Simulation summary

At the WC level, the point defect Sb_Sn in CdSnTe₃ [R3m, No. 160] (Sb doping level: 25%) shows a density of states N(E) averaged over approximately EF ± 0.4 eV of 0.580 states/eV per atom.
According to r2SCAN, ordered WSe₁.₅S₀.₅ [Cm, No. 8] has a calculated band gap Eg of 0.95 eV.
At the PBE level, the (11-20) face of ordered Sc₀.₅Al₀.₅N [P3m1, No. 156] (10.0 Å thick film) (remark: doubtful: it includes the strain energy of another functional's geometry) shows a surface energy σ of 1.49 J/m2.
At the r²SCAN+rVV10 level, wolframite-type ScTaO₄ shows a calculated minimum vertical band gap of 4.622 eV.
According to PBEsol, ordered In₀.₇₅Ga₀.₂₅N [P3m1, No. 156] has an a-axis length of 3.448 Å and a lattice constant c of 22.48 Å.
According to PW91, Y₂AlSi₂ [Immm, No. 71] has a density of states N(E) averaged over approximately EF ± 0.4 eV of 0.438 states/eV per atom.
According to PBE, the point defect Si_In in ordered In₀.₅Ga₀.₅AlO₃ [R3, No. 146] (sublattice concentration 1/4) has an a-axis length of 5.038 Å, a lattice constant c of 13.48 Å, an average distance from the dopant site to its 6 nearest neighbors of 1.875 Å and a relative change in volume per atom of -1.297 %.
At the PBE+D3(BJ) level, the (110) surface of rutile ZnF2 [P42/mnm] (13.6 Å film) shows a calculated minimum vertical band gap of 3.174 eV. Measurements on bulk ZnF2 (P42/mnm) find a band gap of 7.0 eV.
At the HSE06 level, a neutral Si vacancy (site 7 of 15) in GeSi15 [Cm] (48-atom cell) (remark: doubtful) shows a total spin magnetic moment of the cell of 1.998 μB.
According to PET-OMat-S (machine-learned potential), GeSi2C2Sn [Cm] has a ΔHf of 0.31 eV per atom.
At the RPBE level, the (11-20) surface of α-GeTe [R3m] (10.4 Å film) shows an electron affinity (EA) of 3.86 eV. When GeTe (R3m) is measured, the electron affinity is 4.2 eV (2e+20 carriers per cm³, from Al-Al2O3-GeTe junction, tunnelling).
At the PBE+D3(BJ) level, a nanosheet of BiSbTe₃ [R3m, No. 160] (layer count 2) shows a cleavage energy Ecl of 0.49 J/m2.
According to vdW-DF-C09, a slab cut parallel to the (100) plane of MgSiO₃ (thickness t ≈ 12 Å (ordered-cell indices), Se substitution at the outermost O sites) has an electron affinity (EA) of 3.32 eV.
At the r2SCAN level, Be₂Zn₃Se₂Te₃ [Cm, No. 8] shows an a-axis length of 7.058 Å, a lattice constant b of 4.075 Å and a lattice constant c of 16.80 Å.
According to PET-OMat-S (machine-learned potential), the (110) face of ordered Rb₀.₅K₀.₅Cl [P4/mmm, No. 123] (16.4 Å thick film) has a surface energy σ of 0.10 J/m2.
According to PBE, the (10-10) face of 1T-NiTe₂ (16.6 Å thick film) (remark: doubtful: it includes the strain energy of another functional's geometry) has a surface energy σ of 0.43 J/m2.
At the PBEsol level, a neutral N vacancy (site 4 of 5) in Ga6N5As [P3m1] (36-atom cell) shows a mean radial shift ⟨Δr⟩ of the defect's first neighbours (negative if inward) of -0.092 Å and a greatest distance moved by any host atom of 0.184 Å.
At the SevenNet-l3i5 (machine-learned potential) level, ordered Cd₀.₂₅Zn₀.₇₅O [Pm, No. 6] shows an atomic volume of 13.5 A^3/atom.
According to PBE, the (0001) face of hcp Cu (8.2 Å thick film) has a work function Φ of 4.68 eV. Measurements on Cu (phase not stated) find a work function of 4.48 eV (mean of literature values, surface cleanliness less certain).
At the SevenNet-0 (machine-learned potential) level, BaCaMg2Zn2 [Amm2] shows a ΔHf of -0.15 eV per atom.
According to rev-vdW-DF2, the point defect As_Te (site 1 of 6) in ordered WSe₀.₅Te₁.₅ [Pm, No. 6] (sublattice concentration 1/12) (remark: doubtful: it includes the strain energy of another functional's geometry) has a substitution energy of 0.56 eV.
According to MACE-MPA-0 (machine-learned potential), the point defect Hᵢ⁰ in HfSnGe₂O₈ [C2, No. 5] (pure-element reservoirs, 24-atom supercell) has a formation energy of 0.18 eV.
According to PBEsol, LiFeP [P4/nmm, No. 129] has a density of states N(E) averaged over approximately EF ± 0.4 eV of 0.567 states/eV per atom.
At the PBEsol level, a nanosheet of ordered MoSe₁.₂₅S₀.₇₅ (remark: doubtful) shows an electron affinity (EA) of 3.83 eV.